{"compound": "Sr2Ac2Fe4O11", "space_group": "P4/mmm", "method": "r²SCAN", "density [g/cm³]": 6.94, "energy above competing phases [meV/atom]": 39, "cohesive energy [eV/atom]": 5.75}
{"compound": "WCoB₂", "space_group": "Pnma, No. 62", "method": "r²SCAN", "density [g/cm³]": 12.20, "energy above competing phases [meV/atom]": 73, "cohesive energy [eV/atom]": 6.56, "states at Fermi level [per eV per atom]": 0.49}
{"compound": "Ga₈O₁₁", "space_group": "C2/m, No. 12", "method": "r²SCAN", "density [g/cm³]": 5.88, "cohesive energy [eV/atom]": 4.82, "states at Fermi level [per eV per atom]": 0.02}
{"compound": "Mg₂TiTcO₆", "space_group": "R3, No. 146", "method": "r2SCAN+U", "density [g/cm³]": 4.64, "energy above competing phases [meV/atom]": 30}
{"compound": "Ga₃Al₂As₅", "space_group": "I4̄m2, No. 119", "method": "r²SCAN", "density [g/cm³]": 4.64, "energy above competing phases [meV/atom]": 1, "cohesive energy [eV/atom]": 3.53}
{"compound": "Ni₂MnS₃", "space_group": "P3̄m1, No. 164", "method": "r2SCAN+rVV10", "density [g/cm³]": 4.78, "energy above competing phases [meV/atom]": 95, "cohesive energy [eV/atom]": 4.36, "states at Fermi level [per eV per atom]": 0.49}
{"compound": "CrFe₃B₂", "space_group": "Fmm2, No. 42", "method": "GGA-PBEsol", "density [g/cm³]": 7.79, "states at Fermi level [per eV per atom]": 1.05}
{"compound": "NaBa₂AgP₂", "space_group": "P6̄m2, No. 187", "method": "r2SCAN+rVV10", "density [g/cm³]": 4.83, "cohesive energy [eV/atom]": 3.53}
{"compound": "lithium manganese dioxide (LiMnO₂)", "space_group": "I4̄2d, No. 122", "observed": "LiMnO2 (orthorhombic, Pmmn): density = 4.2 g/cm³", "method": "r2SCAN+U", "density [g/cm³]": 3.88, "energy above competing phases [meV/atom]": 225}
{"compound": "Li2AuF5", "space_group": "P4/ncc", "method": "r²SCAN", "density [g/cm³]": 4.46, "energy above competing phases [meV/atom]": 84, "cohesive energy [eV/atom]": 3.52}
{"compound": "Hf2S", "space_group": "P63/mmc", "observed": "density = 11 g/cm³ (x-ray)", "method": "r2SCAN+D4", "density [g/cm³]": 11.17, "states at Fermi level [per eV per atom]": 0.37}
{"compound": "Ba₂CoAs₂", "space_group": "C2/m, No. 12", "method": "r2SCAN+rVV10", "density [g/cm³]": 5.48, "energy above competing phases [meV/atom]": 111, "cohesive energy [eV/atom]": 4.04}
{"compound": "Mg₂Cr₃MoO₈", "space_group": "R3̄m, No. 166", "method": "r²SCAN", "density [g/cm³]": 4.75, "cohesive energy [eV/atom]": 5.50}
{"compound": "LiNiF3", "space_group": "R-3", "method": "r2SCAN+U", "density [g/cm³]": 3.95, "energy above competing phases [meV/atom]": 19}
{"compound": "NaY₂C", "space_group": "P6₃/mmc, No. 194", "method": "r²SCAN", "density [g/cm³]": 3.32, "energy above competing phases [meV/atom]": 73, "cohesive energy [eV/atom]": 4.47, "states at Fermi level [per eV per atom]": 0.52}
{"compound": "CsReF₄", "space_group": "I4/mcm, No. 140", "method": "r2SCAN+rVV10", "density [g/cm³]": 5.52, "energy above competing phases [meV/atom]": 322, "cohesive energy [eV/atom]": 4.34}